## baddeleyite (ZrO2), Cd_Zr center
HSE06 results
remark: this charge state isn't settled
distance from the Cd atom to its nearest neighbour, O (charge +2): 2.13 Å
displacement of the Cd atom from the lattice site (charge +2): 0.26 Å
distance from the Cd atom to its nearest neighbour, O (charge +1): 2.21 Å
displacement of the Cd atom from the lattice site (charge +1): 0.32 Å
distance from the Cd atom to its nearest neighbour, O (charge 0): 2.17 Å
displacement of the Cd atom from the lattice site (charge 0): 0.21 Å

## the reaction W((CH3)3CN)* + O* → W(CH3C(CH2)(CH3)N)* + OH* on W(110)
harmonic transition-state theory on optB88-vdW//rev-vdW-DF2 results
remark: the same calculation in rev-vdW-DF2 missed its lab check on barriers; the barrier may be far too high, as the path may not begin at the reactant's lowest pose
log10 of the backward rate constant in s⁻¹ (300 °C, per site at unit coverages): 3.9

## a-GaZnO (Ga:Zn = 1:2), Zn atom (neighbours O at 1.94, 1.98, 2.06 and 2.17 Å; nearest metal Zn at 2.72 Å; 5.45 Å from the defect) at an O vacancy holding one H (charge 0; as H on metal; the missing O was bonded to 1 Ga and 3 Zn; nearest metals Zn at 1.7 Å, Zn at 1.9 Å, Zn at 2.3 Å, Ga at 2.7 Å and Zn at 3.3 Å)
LAK on r2SCAN geometries results
remark: not checked against measurements; a learned potential made the glass; the isotropic part lacks core polarization; this form is never the stable one in HSE06
isotropic ⁶⁷Zn hyperfine coupling: 18.8 MHz
principal ⁶⁷Zn hyperfine value (smallest in size): 17.8 MHz
principal ⁶⁷Zn hyperfine value (middle in size): 18.0 MHz
principal ⁶⁷Zn hyperfine value (largest in size): 20.6 MHz

## a-InGaO (In:Ga = 3:1), O atom (bonded to 3 In and 1 Ga at 2.00 to 2.18 Å), defect-free, quenched sample 1
r2SCAN results
remark: such values missed their lab check; a learned potential made the glass
quadrupole coupling C_Q of ¹⁷O: -1.65 MHz
field-gradient asymmetry η: 0.77

## isolated neutral S–Co atom pair, lowest electronic state found, relative to the separate atoms
scalar-relativistic LDA results
remark: not checked against measurements
interaction energy (1.1 Å apart): 29.45 eV
interaction energy (1.2 Å apart): 16.66 eV
interaction energy (1.3 Å apart): 8.162 eV
interaction energy (1.4 Å apart): 2.713 eV
interaction energy (1.5 Å apart): -0.765 eV
interaction energy (1.6 Å apart): -3.078 eV

## the reaction Ru(C6H6)(chd)* + O* → Ru(C6H6)* + cyclo[CH(O)CH2CH2CHCHCH]* on Ru(10-15), chd: 1,3-cyclohexadiene
r2SCAN+rVV10//rev-vdW-DF2 results
remark: the same calculation in rev-vdW-DF2 missed its lab check; only an estimate, as no saddle converged
activation barrier from the separately adsorbed reactants: 2.18 eV

## clean α-MoO3(010), etch step ClF3(g) → ClF2 (on 1 O) + F (on 1 Mo) (ClF3 breaking its Cl-F bond), 1.29 nm² cell
transition-state theory on r2SCAN+rVV10 results
remark: not checked against measurements; the slab may be too thin
log10 of the rate of crossing the barrier in s⁻¹ (from the gas at 1 Torr, per free site, 25 °C): -2.8
log10 of the rate of crossing the barrier in s⁻¹ (from the gas at 1 Torr, per free site, 250 °C): -1.5
log10 of the rate of crossing the barrier in s⁻¹ (from the gas at 1 Torr, per free site, 600 °C): -0.6
log10 of the rate constant of crossing the barrier in s⁻¹ (from the adsorbed state, 25 °C): 2.5
log10 of the rate constant of crossing the barrier in s⁻¹ (from the adsorbed state, 250 °C): 6.3
log10 of the rate constant of crossing the barrier in s⁻¹ (from the adsorbed state, 600 °C): 8.3

## an extra Cu atom in amorphous Ta50Si20N30, relaxed from the largest voids, mean over sites
r2SCAN results
remark: a learned potential made the glass
Bader charge of Cu (at the easiest hop's saddle): -0.49 e
Bader volume of Cu (at the easiest hop's saddle): 14.1 Å³
magnetic moment of Cu (at the easiest hop's saddle): 0.0 μB
distance from Cu to its nearest atom (at the easiest hop's saddle): 2.27 Å

## amorphous indium gallium zinc oxide with an atomic ratio of In:Ga:Zn = 4:2:3, O atom (bonded to 1 In and 1 Ga; to 2 In and 1 Ga without the defect; 3.20 Å from the defect) at an O vacancy (charge 0; the missing O was bonded to 1 In and 2 Ga; nearest metals Ga at 1.5 Å, In at 1.7 Å, Ga at 2.9 Å, In at 3.0 Å and Zn at 3.2 Å)
LAK on r2SCAN geometries results
remark: such values missed their lab check; a learned potential made the glass
quadrupole coupling C_Q of ¹⁷O: 4.86 MHz

## CoAl (Pm-3m), free-standing (110) slab, 2.99 nm thick,, 15 atomic layers, 300 K, current along [001], by projection on atomic spheres
PBEsol results
share of the ballistic conductance (layer 1 from the top, Al/Co): 13.3 %
share of the ballistic conductance (layer 2 from the top, Al/Co): 7.0 %
share of the ballistic conductance (layer 3 from the top, Al/Co): 5.5 %
share of the ballistic conductance (layer 4 from the top, Al/Co): 5.0 %
share of the ballistic conductance (layer 5 from the top, Al/Co): 5.4 %
share of the ballistic conductance (layer 6 from the top, Al/Co): 5.4 %

## ligand dissociation Ir(CH3C(O)CC(CH3)O)(CO)2* → Ir(CO)2* + CH3C(O)CC(CH3)O* on the (211) facet of Ir
harmonic transition-state theory on rev-vdW-DF2 results
remark: this method missed its lab check on barriers
log10 of the forward rate constant in s⁻¹ (200 °C): 8.4
log10 of the forward rate constant in s⁻¹ (300 °C): 9.1
log10 of the forward rate constant in s⁻¹ (400 °C): 9.6
log10 of the backward rate constant in s⁻¹ (300 °C, per site at unit coverages): 3.7

## Si substituting for Ti at the coincidence interface of C54 TiSi2(001) with Ti-terminated TiN(111), one antisite atom per 1.38 nm², matched at 7:19 surface cells, rotated by 4.2°, TiN strained by -3.1% and -3.6%, with a the shortest axis and c the longest
r2SCAN results
remark: not checked against measurements; an idealized interface, with no sites tried inside the TiN; the host has moments that may be an artifact; the interface was relaxed in a higher electronic state; the conductor would break within itself first
free-surface segregation energy from a substitutional site in bulk TiSi2 (negative if bound) (antisite atom on the TiN fracture surface): -3.60 eV